Relaxed structures from a DFT study of interstitial Be at the In core of the 30° Shockley partial in InP (F-43m)

They can include metastable forms and reference structures, such as a clean host or a free molecule. Learned potentials proposed many of the starting structures, and made any amorphous part.

The defect in the dipole's cell (BeIn288P288), relaxed in r2SCAN:
577
Lattice="22.3452 -20.4671 0.9988 21.172 20.4671 -0.9253 0 0 16.707" pbc="T T T"
P 13.003 9.797 -0.408
In 29.925 10.604 -0.368
In 27.559 7.22 -0.277
P 27.516 9.774 -0.263
In 15.431 10.642 -0.275
P 17.893 6.391 -0.228
P 25.149 6.376 -0.205
In 20.314 7.228 -0.194
P 20.284 9.784 -0.206
In 22.699 10.628 -0.202
P 15.459 13.207 -0.248
P 22.699 13.185 -0.159
In 17.887 14.045 -0.162
In 25.106 14.033 -0.195
P 17.959 16.604 -0.056
P 25.13 16.59 -0.109
In 15.856 0.443 0.036
In 20.384 17.474 -0.044
P 13.52 -0.482 0.145
In 27.986 -2.985 0.236
In 13.547 -3.039 0.298
P 30.531 -7.217 0.389
P 32.986 -3.72 0.364
In 11.176 -6.578 0.486
In 32.95 -6.307 0.48
P 11.225 -4.059 0.499
P 8.742 -7.311 0.614
In 6.348 -3.009 0.744
In 35.446 -2.968 0.857
P 6.396 -0.444 0.877
In 4.064 0.47 1
P 42.952 -0.434 1.122
In 40.554 0.431 1.212
In 33.589 0.702 1.169
P 4.402 3.006 1.253
In 6.855 3.834 1.311
P 35.821 -0.469 1.369
P 6.918 6.391 1.425
In 35.952 3.914 1.511
P 9.976 -0.64 1.637
P 35.975 6.458 1.562
In 9.357 7.208 1.619
P 11.891 2.923 1.722
P 33.544 3.18 1.68
In 31.136 7.306 1.711
P 31.127 9.848 1.737
In 11.792 10.675 1.663
In 14.302 3.829 1.846
In 28.813 3.841 1.835
P 14.242 6.387 1.764
P 28.755 6.398 1.817
P 16.651 9.791 1.823
In 26.317 10.623 1.836
P 26.418 2.977 1.943
P 21.527 6.379 1.9
In 16.668 7.232 1.851
In 23.941 7.222 1.885
P 23.906 9.78 1.881
In 19.075 10.631 1.882
P 19.094 13.189 1.923
P 26.307 13.18 1.877
In 21.509 14.043 1.94
P 31.431 -0.388 1.997
P 19.19 2.981 1.95
In 21.607 3.824 1.959
P 21.569 16.602 2.034
In 23.98 17.468 2.007
P 24.146 -0.442 2.104
In 12.244 0.41 2.149
In 19.349 0.431 2.128
In 26.532 0.425 2.07
P 16.947 -0.423 2.185
P 19.503 -17.474 2.3
In 21.917 -16.616 2.255
P 21.999 -14.058 2.342
In 24.416 -13.207 2.346
In 21.992 -6.39 2.342
P 21.924 -3.835 2.264
In 17.102 -2.977 2.302
In 24.336 -2.99 2.269
In 17.204 -13.181 2.404
P 17.202 -10.629 2.433
P 24.444 -10.646 2.375
In 19.609 -9.788 2.381
In 26.866 -9.798 2.419
P 19.582 -7.233 2.363
P 26.864 -7.236 2.385
P 14.709 -3.845 2.414
P 29.255 -3.811 2.35
In 31.678 -2.912 2.395
In 14.752 -6.403 2.454
In 29.286 -6.375 2.458
In 9.964 -3.107 2.482
P 31.724 -10.683 2.562
In 12.375 -9.817 2.573
P 12.357 -7.266 2.615
P 34.16 -7.216 2.597
In 7.539 -6.449 2.711
In 36.596 -6.404 2.842
P 7.561 -3.894 2.778
In 7.825 0.426 2.809
P 36.651 -3.846 2.953
In 39.091 -2.994 3.035
P 2.982 -0.439 3.107
In 0.598 0.44 3.169
P 39.333 -0.442 3.284
P 8.132 2.929 3.383
In 36.954 0.461 3.452
P 37.095 3.018 3.595
In 10.59 3.726 3.75
P 10.581 6.311 3.731
In 34.766 7.262 3.672
In 32.337 3.96 3.776
P 32.339 6.497 3.787
In 12.998 7.217 3.835
P 13.002 9.791 3.773
In 29.922 10.668 3.836
P 29.988 3.013 3.942
In 27.554 7.235 3.914
P 27.524 9.793 3.919
In 15.431 10.634 3.906
P 15.459 13.196 3.936
In 30.131 0.466 4.01
P 15.53 2.975 3.972
In 17.96 3.822 4.026
In 25.22 3.83 4.031
P 17.888 6.38 3.952
P 25.148 6.384 3.976
In 20.311 7.223 3.986
P 20.288 9.782 3.972
In 22.705 10.631 3.976
P 22.716 13.193 4.018
In 17.884 14.039 4.012
In 25.128 14.049 3.982
P 22.817 2.975 4.061
P 17.95 16.597 4.112
P 25.191 16.612 4.068
In 20.37 17.463 4.132
P 20.571 -0.436 4.208
P 27.75 -0.432 4.156
In 15.662 0.429 4.238
In 22.961 0.423 4.187
P 23.116 -17.469 4.344
In 25.54 -16.611 4.348
In 20.716 -2.987 4.347
In 18.327 -16.61 4.414
P 25.623 -14.054 4.44
In 20.796 -13.2 4.438
P 23.209 -7.237 4.437
P 18.315 -3.839 4.384
P 25.568 -3.836 4.373
In 27.986 -2.975 4.405
P 13.223 -0.432 4.375
P 18.388 -14.05 4.484
In 28.048 -13.209 4.504
P 20.813 -10.641 4.468
P 28.086 -10.646 4.519
In 15.997 -9.8 4.534
In 23.227 -9.795 4.46
P 15.973 -7.247 4.526
In 18.375 -6.394 4.455
In 25.628 -6.394 4.46
P 32.978 -3.74 4.542
In 13.476 -2.984 4.482
P 13.598 -10.659 4.629
In 30.513 -9.795 4.629
P 30.527 -7.222 4.567
In 11.116 -6.359 4.678
In 32.949 -6.322 4.658
P 11.059 -3.766 4.695
P 8.732 -7.249 4.802
In 6.438 -3.009 4.913
In 35.418 -2.935 5.026
P 6.737 -0.445 5.003
In 4.292 0.426 5.147
P 42.905 -0.446 5.298
In 40.529 0.437 5.37
P 4.438 2.983 5.419
P 35.65 -0.402 5.47
In 6.878 3.818 5.468
P 6.929 6.381 5.588
In 35.927 3.9 5.708
P 35.966 6.449 5.756
In 9.361 7.21 5.788
In 11.792 10.68 5.841
P 11.841 2.887 5.93
P 33.503 3.194 5.865
P 14.229 6.364 5.946
In 31.136 7.301 5.892
P 31.127 9.844 5.911
In 14.274 3.798 6.035
P 28.754 6.398 6
In 16.657 7.22 6.029
P 16.648 9.782 6.003
In 26.315 10.619 6.019
P 31.255 -0.453 6.104
P 19.197 2.98 6.129
P 26.418 2.977 6.127
In 21.613 3.824 6.147
In 28.813 3.841 6.055
P 21.529 6.378 6.079
In 23.942 7.22 6.07
P 23.905 9.776 6.062
In 19.072 10.628 6.058
P 19.093 13.189 6.098
P 26.301 13.173 6.064
In 21.509 14.044 6.112
In 26.544 0.424 6.237
P 21.571 16.604 6.205
In 23.983 17.477 6.166
P 16.965 -0.434 6.286
P 24.151 -0.441 6.288
In 19.359 0.429 6.271
In 33.492 0.702 6.29
In 21.911 -16.612 6.445
P 21.925 -3.836 6.449
In 24.337 -2.99 6.447
P 19.5 -17.474 6.499
P 21.994 -14.055 6.522
In 24.408 -13.2 6.526
P 19.58 -7.235 6.548
In 21.992 -6.392 6.523
P 14.709 -3.855 6.541
P 29.228 -3.831 6.526
In 17.101 -2.986 6.46
In 17.196 -13.187 6.586
P 17.199 -10.633 6.62
P 24.439 -10.643 6.553
In 19.607 -9.791 6.563
In 26.861 -9.801 6.599
P 26.854 -7.242 6.562
In 14.757 -6.411 6.613
In 29.275 -6.39 6.635
In 31.648 -2.949 6.56
In 12.103 0.402 6.572
P 31.726 -10.68 6.736
In 12.374 -9.826 6.71
P 12.359 -7.276 6.705
P 34.16 -7.211 6.777
In 7.533 -6.464 6.922
In 9.928 -3.106 6.925
In 36.593 -6.387 7.012
P 7.53 -3.913 7.008
P 36.647 -3.824 7.113
In 39.097 -3.005 7.207
P 2.999 -0.426 7.202
In 7.684 0.445 7.234
In 0.601 0.438 7.299
P 39.347 -0.456 7.444
In 36.96 0.388 7.572
P 8.088 2.966 7.584
P 9.933 -0.631 7.75
P 37.045 2.965 7.787
In 10.559 3.748 7.945
P 10.573 6.328 7.909
In 34.759 7.293 7.858
P 13.003 9.797 7.949
In 32.365 4 8.033
P 32.336 6.529 7.98
In 12.995 7.223 8.012
In 29.925 10.603 8.04
P 15.556 2.978 8.146
P 30.02 2.985 8.124
P 17.894 6.39 8.128
In 27.559 7.222 8.106
P 20.285 9.783 8.148
P 27.515 9.776 8.102
In 15.43 10.647 8.08
P 15.456 13.213 8.11
In 30.082 0.414 8.207
P 22.829 2.973 8.248
In 17.971 3.838 8.199
In 25.243 3.819 8.233
P 25.15 6.374 8.159
In 20.315 7.227 8.162
In 22.7 10.627 8.153
P 22.7 13.184 8.195
In 17.886 14.047 8.189
In 25.107 14.032 8.161
P 25.131 16.589 8.246
P 27.71 -0.45 8.348
P 17.955 16.606 8.294
In 20.38 17.475 8.308
P 20.539 -0.427 8.391
In 15.857 0.443 8.393
In 22.946 0.42 8.369
P 23.13 -17.473 8.515
In 25.554 -16.613 8.508
In 20.703 -2.98 8.525
P 13.521 -0.482 8.502
In 18.275 -16.628 8.6
P 25.628 -14.055 8.606
In 20.784 -13.211 8.618
P 20.809 -10.652 8.648
In 23.222 -9.801 8.642
P 23.207 -7.244 8.616
In 18.363 -6.387 8.634
In 25.625 -6.399 8.64
P 18.296 -3.829 8.564
P 25.563 -3.845 8.552
In 27.979 -2.987 8.588
P 18.376 -14.068 8.663
In 28.057 -13.218 8.673
P 28.089 -10.652 8.694
In 15.982 -9.791 8.713
P 15.956 -7.234 8.708
P 30.528 -7.219 8.743
P 32.98 -3.721 8.712
In 13.547 -3.039 8.656
P 13.574 -10.618 8.81
In 30.515 -9.795 8.806
In 11.176 -6.578 8.85
In 32.947 -6.306 8.834
P 11.226 -4.059 8.857
P 8.743 -7.312 8.989
In 6.349 -3.01 9.099
In 33.529 0.787 9.056
In 35.432 -2.929 9.202
P 6.397 -0.445 9.231
In 4.066 0.47 9.354
P 42.929 -0.431 9.47
In 40.525 0.43 9.551
P 4.405 3.006 9.607
P 35.736 -0.413 9.684
In 6.858 3.835 9.664
P 6.92 6.392 9.779
In 35.831 3.869 9.89
P 35.953 6.42 9.921
P 9.976 -0.64 9.992
In 9.358 7.211 9.973
In 11.792 10.683 10.018
P 11.89 2.923 10.076
P 14.242 6.388 10.118
P 31.14 9.776 10.119
P 33.407 3.172 10.221
In 14.301 3.83 10.2
P 28.767 6.382 10.18
In 16.667 7.234 10.204
In 23.941 7.222 10.246
In 31.182 7.213 10.158
P 16.651 9.793 10.176
P 23.904 9.779 10.239
In 19.074 10.633 10.234
In 26.315 10.622 10.199
P 26.305 13.18 10.235
P 31.427 -0.355 10.28
P 19.189 2.978 10.308
P 26.478 2.984 10.32
In 21.605 3.823 10.323
In 28.903 3.824 10.27
P 21.526 6.378 10.257
P 19.092 13.191 10.274
In 21.507 14.045 10.291
In 26.548 0.434 10.435
P 21.567 16.604 10.386
In 23.978 17.469 10.358
P 16.948 -0.427 10.542
P 24.159 -0.439 10.466
In 12.244 0.41 10.504
In 19.349 0.428 10.487
In 21.916 -16.618 10.612
P 21.926 -3.836 10.619
In 24.339 -2.988 10.625
P 19.502 -17.478 10.664
P 21.997 -14.059 10.697
In 24.414 -13.207 10.701
P 24.444 -10.646 10.73
In 19.598 -9.798 10.737
P 19.578 -7.241 10.718
P 26.865 -7.232 10.739
In 21.989 -6.392 10.697
P 29.257 -3.803 10.699
In 17.1 -2.982 10.658
In 31.671 -2.878 10.728
In 17.178 -13.203 10.759
P 17.191 -10.647 10.788
In 26.866 -9.795 10.773
In 14.748 -6.413 10.812
In 29.288 -6.368 10.811
P 14.708 -3.854 10.77
In 9.963 -3.106 10.839
P 31.726 -10.679 10.916
In 12.369 -9.839 10.941
P 12.355 -7.284 10.974
P 34.158 -7.205 10.952
In 7.536 -6.445 11.076
P 7.56 -3.891 11.137
In 36.589 -6.378 11.193
In 7.825 0.429 11.162
P 36.634 -3.813 11.306
In 39.084 -3 11.386
P 2.976 -0.438 11.457
In 0.59 0.44 11.515
P 39.321 -0.448 11.635
P 8.133 2.93 11.737
In 36.946 0.448 11.803
P 37.063 3.008 11.947
In 34.687 7.165 12.029
In 33.545 0.856 12.081
In 10.59 3.728 12.103
P 32.355 6.139 12.143
P 10.582 6.314 12.084
P 13.003 9.795 12.125
Be 32.341 3.915 12.172
In 12.998 7.22 12.188
In 29.93 10.648 12.191
P 15.525 2.973 12.325
P 30.28 3.099 12.294
P 17.885 6.38 12.304
P 25.153 6.379 12.332
In 20.307 7.225 12.338
In 27.564 7.222 12.271
P 20.284 9.784 12.325
P 27.526 9.783 12.275
In 15.429 10.641 12.255
In 22.7 10.634 12.329
P 15.456 13.205 12.281
In 25.124 14.052 12.336
In 30.167 0.544 12.37
P 22.831 2.974 12.417
In 17.954 3.822 12.379
In 25.241 3.823 12.389
P 22.713 13.195 12.371
In 17.884 14.041 12.365
P 25.188 16.615 12.421
P 27.801 -0.406 12.514
In 22.97 0.422 12.547
P 17.949 16.598 12.464
In 20.369 17.464 12.483
P 20.578 -0.439 12.564
In 15.659 0.427 12.591
P 23.121 -17.47 12.696
In 25.543 -16.609 12.7
P 18.313 -3.85 12.738
P 25.585 -3.822 12.727
In 20.714 -2.992 12.702
P 13.22 -0.436 12.729
In 18.296 -16.615 12.764
P 18.379 -14.056 12.837
P 25.625 -14.052 12.792
In 20.787 -13.204 12.791
P 20.811 -10.643 12.822
In 23.226 -9.792 12.814
P 23.214 -7.232 12.791
In 18.363 -6.409 12.808
In 25.635 -6.382 12.814
In 13.475 -2.989 12.835
In 28.008 -2.956 12.76
In 28.05 -13.205 12.857
P 28.089 -10.641 12.872
In 15.968 -9.84 12.888
P 15.962 -7.278 12.879
P 30.532 -7.211 12.919
P 32.976 -3.707 12.888
P 13.575 -10.735 12.983
In 30.516 -9.787 12.982
In 11.114 -6.366 13.032
In 32.949 -6.294 13.008
P 11.058 -3.772 13.049
P 8.733 -7.265 13.156
In 6.433 -3.002 13.266
In 35.415 -2.897 13.397
P 6.734 -0.44 13.355
In 4.287 0.429 13.497
P 42.901 -0.444 13.646
In 40.525 0.441 13.721
P 4.439 2.985 13.772
In 6.878 3.819 13.822
P 35.659 -0.368 13.915
P 6.93 6.383 13.941
P 33.386 3.179 14.025
In 35.83 3.87 14.044
P 35.956 6.422 14.107
In 9.361 7.213 14.141
In 31.185 7.205 14.156
P 31.139 9.77 14.239
In 11.792 10.687 14.192
P 11.839 2.888 14.283
In 28.906 3.817 14.337
P 14.228 6.364 14.299
P 28.773 6.378 14.347
In 14.272 3.798 14.388
P 21.526 6.379 14.43
In 16.656 7.222 14.38
In 23.939 7.222 14.416
P 16.646 9.784 14.352
P 23.901 9.778 14.412
In 19.07 10.63 14.411
In 26.311 10.618 14.365
P 26.298 13.174 14.414
P 31.326 -0.405 14.49
P 19.192 2.979 14.478
P 26.48 2.984 14.465
In 21.606 3.825 14.49
P 19.091 13.19 14.451
In 21.507 14.046 14.465
In 23.981 17.479 14.519
P 16.964 -0.438 14.637
P 24.179 -0.433 14.644
In 19.356 0.428 14.621
In 26.577 0.434 14.597
P 21.569 16.606 14.556
P 19.501 -17.471 14.837
In 21.912 -16.61 14.791
P 21.931 -3.833 14.802
In 17.098 -2.991 14.811
In 24.345 -2.985 14.8
P 21.995 -14.054 14.872
In 17.18 -13.2 14.937
In 24.409 -13.197 14.877
P 24.442 -10.639 14.905
In 19.6 -9.795 14.915
P 19.58 -7.237 14.9
P 26.861 -7.235 14.915
In 21.992 -6.39 14.875
P 14.707 -3.864 14.893
P 29.245 -3.817 14.881
In 31.66 -2.911 14.919
In 12.101 0.402 14.924
P 17.193 -10.644 14.973
In 12.368 -9.846 15.049
In 26.864 -9.795 14.951
In 14.753 -6.421 14.962
In 29.283 -6.378 14.987
P 31.727 -10.677 15.088
P 12.357 -7.293 15.054
P 34.16 -7.203 15.125
In 33.531 0.777 15.112
In 7.529 -6.457 15.264
In 9.926 -3.104 15.276
In 36.595 -6.386 15.362
P 7.528 -3.908 15.357
P 36.654 -3.824 15.462
In 39.105 -3.004 15.564
P 2.999 -0.424 15.553
In 0.602 0.439 15.648
In 7.682 0.446 15.587
P 39.388 -0.46 15.813
P 8.087 2.967 15.938
In 37.013 0.391 15.98
P 9.932 -0.63 16.101
P 37.054 2.972 16.098
In 34.762 7.296 16.197
In 10.559 3.748 16.299
In 32.378 3.994 16.265
P 10.573 6.327 16.262
P 32.341 6.524 16.314
In 12.995 7.223 16.364
P 15.555 2.978 16.497
P 30.035 2.981 16.477
In 17.97 3.839 16.55
In 25.238 3.821 16.542
In 30.127 0.41 16.603
P 22.825 2.974 16.584
P 20.539 -0.426 16.739
P 27.743 -0.444 16.713
In 22.945 0.421 16.711
P 23.128 -17.471 16.864
In 18.282 -16.622 16.933
In 25.553 -16.612 16.86
P 18.297 -3.828 16.915
P 25.569 -3.841 16.906
In 20.704 -2.979 16.875
P 18.381 -14.063 17.012
P 25.628 -14.054 16.958
In 20.788 -13.208 16.968
In 28.057 -13.218 17.025
P 28.09 -10.651 17.046
P 20.811 -10.649 16.998
In 23.225 -9.799 16.993
P 23.211 -7.241 16.968
In 18.363 -6.385 16.985
In 25.629 -6.396 16.992
In 15.983 -9.788 17.064
P 15.956 -7.232 17.059
P 13.575 -10.616 17.158
In 30.516 -9.794 17.159
